DFT (PBEsol) predicts that tetragonal ordered KAgSe0.5Te0.5 (No. 99) has a crystal density of 5.124 g/cm^3, an average nearest-neighbor distance of 2.998 Å, a cell parameter a of 4.575 Å, a c of 7.750 Å and an avg. NN distance at the K site (9 neighbors) of 3.429 Å.

DFT-LDA predicts that monoclinic Co3Rh3ScP4 (No. 6) (uniaxially strained by -3.6% along [010], zero transverse strain) has a DOS within ~0.4 eV of E_F of 0.572 states/eV per atom.